Calculated properties

Task: estimate the LAK ΔSCF on r2SCAN geometries result for a Ti atom (bonded to 5 N at 1.93 to 2.13 Å; 2.2 Å from the defect's centre; in the electrode's outer plane) at an O vacancy (1.9 Å into the amorphous Ta2O5 from the electrode's outer plane) in a stack of amorphous Ta2O5 film with TiN(001) top and bottom electrodes and 5.2 × 10¹⁴ cm⁻² of extra oxygen (remark: atoms' shifts narrowly missed their lab check; one small model of the interface; a lower structure may be missing).
Answer: core-level Ti 2p3/2 binding energy (from the Fermi level, calibrated to one measured line) 455.51 eV and core-level Ti 2p binding-energy shift (relative to the mean line inside the electrode without the defect) 0.59 eV

Q: What does r2SCAN ΔSCF on r2SCAN+rVV10 geometries give for a surface Ti atom (bonded to 5 N, and to C of the adsorbate; 0.1 Å above the adsorbate-free surface's top heavy atom) beside the adsorbed product of the step AlMe2(OiPr) → AlMe(OiPr)* + Me* on clean (100) surface of TiN (θ = 0.86 nm⁻²) (remark: its lab check passed, but had no case like this; the program warned about the relaxation's electronic state; its calibration, in a metal, may not carry over; the product may have lower forms)?
A: The core-level Ti 2p3/2 binding energy (from the Fermi level, calibrated to one measured line) is 455.05 eV.

Task: estimate the HSE06 ΔSCF on r2SCAN+rVV10 geometries result for a surface Ti atom (bonded to 5 O, and to F of the adsorbate; 0.8 Å below the adsorbate-free surface's top heavy atom) beside reacted SiF4 (split into F3Si (on O and Ti) and F (on Ti)) on bare (101) surface of anatase TiO2 (θ = 0.86 nm⁻²) (remark: its lab check passed, but had no case like this; its calibration, in a metal, may not carry over; other products may be lower; less sure for a transition metal in a compound).
Answer: core-level Ti 2p3/2 binding energy (from the vacuum level of the adsorbate-free surface, calibrated to one measured line) 463.57 eV

Task: estimate the RPBE ΔSCF on r2SCAN+rVV10 geometries result for a Ti atom (in Cl2Ti; bonded to 2 Cl, and to 4 Co of the surface) of the adsorbed product of the step TiCl3* → TiCl2* + Cl* (earlier: TiCl4 dissociates at its bond to Cl) on pristine cobalt (0001) substrate (θ = 1.19 nm⁻²) (remark: its lab check passed, but had no case like this; its calibration, in a metal, may not carry over; the product may have lower forms; about the mean of a spin-split line; less sure for a transition metal in a compound).
Answer: core-level Ti 2p3/2 binding energy (from the Fermi level, calibrated to one measured line) 454.20 eV

Task: estimate the RPBE ΔSCF on r2SCAN+rVV10 geometries result for a Ti atom (bonded to 4 N, and to Cu of the surface) of intact adsorbed Ti(NMe2)4 on pristine copper (111) substrate (θ = 0.67 nm⁻²) (remark: its lab check passed, but had no case like this; its calibration, in a metal, may not carry over; less sure for a transition metal in a compound).
Answer: core-level Ti 2p3/2 binding energy (from the Fermi level, calibrated to one measured line) 455.42 eV

Task: estimate the r2SCAN ΔSCF on r2SCAN+rVV10 geometries result for a Ti atom (in C6H18N3Ti; bonded to 3 N, and to 3 Ir of the surface) of the adsorbed product of the step Ti(NMe2)4 → Ti(NMe2)3* + NMe2* on pristine iridium (111) substrate (θ = 0.98 nm⁻²) (remark: its lab check passed, but had no case like this; its calibration, in a metal, may not carry over; the product may have lower forms; less sure for a transition metal in a compound).
Answer: core-level Ti 2p3/2 binding energy (from the Fermi level, calibrated to one measured line) 454.83 eV

Task: estimate the PBEsol ΔSCF on r2SCAN+rVV10 geometries result for a Ti atom (bonded to 4 O) of intact adsorbed Ti(OiPr)4 on bare Ru(0001) (coverage 0.63 per nm²) (remark: its lab check passed, but had no case like this; its calibration, in a metal, may not carry over; less sure for a transition metal in a compound).
Answer: core-level Ti 2p3/2 binding energy (from the Fermi level, calibrated to one measured line) 455.79 eV

Task: estimate the r2SCAN ΔSCF on r2SCAN+rVV10 geometries result for a surface Ti atom (bonded to H and 9 Ti, and to 2 O of the adsorbate; 0.1 Å below the adsorbate-free surface's top heavy atom) beside reacted HCOOH (split into CHO2 (on Ti) and H (on Ti)) on pristine titanium (0001) substrate (θ = 0.84 nm⁻²) (remark: its lab check passed, but had no case like this; other products may be lower).
Answer: core-level Ti 2p3/2 binding energy (from the Fermi level, calibrated to one measured line) 453.90 eV, core-level Ti 2p3/2 binding-energy shift (relative to the substrate's own line) 0.17 eV, initial-state part of the Ti 2p3/2 shift (relative to the substrate's own line) 0.28 eV and final-state (screening) part of the Ti 2p3/2 shift (relative to the substrate's own line) -0.11 eV

Task: estimate the PBEsol ΔSCF on r2SCAN geometries result for a Ti atom (bonded to 5 N at 2.03 to 2.14 Å and 1 O at 2.21 Å; bonded to the added O; 4.2 Å into the electrode from the electrode's outer plane) at O on N's site (4.2 Å into the electrode from the electrode's outer plane) in a stack of TiN(001)–amorphous Al2O3–TiN(001) junction (remark: atoms' shifts narrowly missed their lab check; one small model of the interface; the stack has a lower, rebuilt form).
Answer: core-level Ti 2p3/2 binding energy (from the Fermi level, calibrated to one measured line) 455.53 eV, core-level Ti 2p binding-energy shift (relative to the mean line inside the electrode without the defect) -0.07 eV, initial-state part of the Ti 2p shift (relative to the mean line inside the electrode without the defect) 0.02 eV and final-state (screening) part of the Ti 2p shift (relative to the mean line inside the electrode without the defect) -0.09 eV

Q: What does RPBE ΔSCF on r2SCAN+rVV10 geometries give for a Ti atom (in C6H18N3Ti; bonded to 3 N and H, and to 2 Si of the surface) of reacted TiCp(NMe2)3 (split into C6H18N3Ti (on Si and Ti) and C5H5 (on Ti)) on clean C54-TiSi2(001) slab (θ = 0.64 nm⁻²) (remark: its lab check passed, but had no case like this; the thin slab distorts; the surface is metastable, as it has a lower form; its calibration, in a metal, may not carry over; other products may be lower; less sure for a transition metal in a compound)?
A: The core-level Ti 2p3/2 binding energy (from the Fermi level, calibrated to one measured line) is 454.46 eV.

Task: estimate the HSE06 ΔSCF on r2SCAN+rVV10 geometries result for a Ti atom (bonded to 4 I, and to O of the surface) of intact adsorbed TiI4 on Si(100)-(2×1) with every dimer capped by one OH and one H, the OH groups aligned on one side of the row (θ = 0.85 nm⁻²) (remark: its lab check passed, but had no case like this; the surface is metastable, as it has a lower form; its calibration, in a metal, may not carry over; less sure, as electrons probably drifted into a level that the hole pulls down; less sure for a transition metal in a compound).
Answer: core-level Ti 2p3/2 binding energy (from the vacuum level of the adsorbate-free surface, calibrated to one measured line) 461.06 eV